We ran r²SCAN on r²SCAN+rVV10 geometries on a surface Ti atom (bonded to 8 Si, and to N of the adsorbate; 0.1 Å above the adsorbate-free surface's top heavy atom; one of 2 alike) beside reacted SiH2(NHtBu)2 (split into C8H21N2Si (on Si and Ti) and H (on Si)) on clean C54-TiSi$_{2}$(001) slab (adsorption density 0.64 nm⁻²) (remark: the thin slab distorts; the surface is metastable, as it has a lower form; other products may be lower) and found that its ground-state QTAIM charge of Ti is 1.32 e and its Bader charge on core-ionised Ti, counting the hole's positive charge is 0.93 e.